1. Sn3Br2I4 (P-3m1), neutral Va_I defect (site 2 of 2), 36-atom supercell: DD-r²SCANH (remark: doubtful) calculated largest E_g near the Fermi energy 0.918 eV
2. AlAg5 (Cmmm): HSE06 N(E) within ~0.4 eV of E_F 0.259 states/eV per atom
3. CoCr3Nb2 (R-3m), Ni_Co defect, substituted fraction x = 1/4: GAM N(E) within ~0.4 eV of E_F 1.351 states/eV per atom
4. GaY8P3Se4 (R-3m), neutral Va_P defect, 32-atom supercell: HSE12s N(E) within ~0.4 eV of E_F 0.297 states/eV per atom
5. (10-10) Al2Cu3Ti surface (P6_3/mmc), thickness t = 7.1 Å: r2SCAN calculated band-gap energy 0.00 eV
6. WSeTe (C2/m), atomically thin sheet, 2-layer slab: r²SCAN+D3(BJ) calculated band-gap energy 0.00 eV
7. cubic La2O3, W_La defect (site 1 of 2), substituted fraction x = 1/16: AM05 (remark: doubtful: differences from other cells or methods may come from unequal k-meshes, smearings or other settings) max. atomic spin moment m_s 2.108 μB
8. calcium titanate-type Al2MgO4, P_Mg defect, substituted fraction x = 1/10: HSE06 substitutional energy 6.86 eV
9. (110) Cr2WTiN2 surface (P4mm), thickness t = 8.3 Å: r2SCAN electron work function 3.87 eV
10. stannite-type CdCu2SiTe4, Ca_Cu defect, substituted fraction x = 1/8: r2SCAN lattice constant a 6.240 Å, c 12.04 Å, average distance from the dopant site to its 4 nearest neighbors 2.979 Å, relative change in volume per atom 4.561 %
11. (010) ordered PbSe0.5Te0.5 surface (C2/m), thickness t = 11.1 Å: r2SCAN surface energy per unit area 0.40 J m⁻²
12. FeB (P-6m2): HSE06 calculated band-gap energy 0.00 eV [experimental value: FeB (Pnma): band gap = 0 eV (a metal, no gap)]
13. Al2GaNiPd2Hf3, film, in (010) orientation,, t_film ≈ 12 Å, surface ∥ parent {10-10}_hex: PBEsol calculated band-gap energy 0.00 eV
14. Pd3TeS2 (R32): MS-PBEl N(E) within ~0.4 eV of E_F 0.553 states/eV per atom
15. Hf3TiAs4 (P3m1), (11-20) surface, 3.7 Å film: HSE06 electron work function 4.63 eV
16. CrNb5CN5 (Pm), Ta_Nb defect (site 2 of 5), substituted fraction x = 1/10: r²SCAN+rVV10 (remark: not the ground state) substitutional energy 0.10 eV